r2SCAN meta-GGA run on InGaZnO4 (amorphous, low density, 5.24 g/cm³), Zn atom (with a share of the trapped electrons; neighbours O at 1.92 and 2.05 Å; H at 1.81 Å; nearest metal In at 2.54 Å; 1.25 Å from the defect) at an O vacancy with one H 2.5 Å away (charge -1; as H on metal; the missing O was bonded to 1 In and 2 Zn; the metals nearest to the vacant site are Zn at 1.2 Å, In at 1.9 Å, Zn at 2.8 Å, Ga at 3.1 Å and Ga at 3.4 Å) (remark: a learned potential made the glass; metals trap two of the electrons, and in HSE06 such forms are almost never as stable as charge +1) finished: gain of s electrons in the atom's sphere (relative to the same atom without the defect) = 0.06
RPBE at r²SCAN's lattice run on wurtzite AlN, B_{Al}-Sc_{Al}, charge state +1, Cs symmetry finished: mean distance from B to 3 N neighbours (for the defect's B) = 1.515 Å
r²SCAN+rVV10 run on Si(100)-(2×1), with one OH and one H on each dimer, and every OH on the same side of the row, C atom (in C4H12NSi; bonded to 3 H and C; one of 2 alike) of the adsorbed product of the step O-H* + SiH2(NEt2)2 → O-SiH2(NEt2)* + HNEt2, coverage 0.85 per nm² (remark: the surface is metastable, as it has a lower form; the product may have lower forms) finished: bond length C-H = 1.09 Å, bond length C-C = 1.52 Å, height above the adsorbate-free surface's top heavy atom = 2.6 Å
r²SCAN on r²SCAN+rVV10 geometries run on hydroxylated m-HfO2(001) slab with 7.6 bridge-bonded OH per nm² of surface, intact adsorbed H2O, 0.95 nm⁻² coverage finished: shift of the vacuum level by the adsorbate (relative to the adsorbate-free surface) = -0.25 eV